Computed values

When a neutral In-on-Ga antisite in In2GaNAs2 (P3m1) (24-atom cell) is calculated with PBE, the average outward breathing displacement of the defect's nearest neighbours is 0.148 Å and the maximum host-atom displacement is 0.148 Å.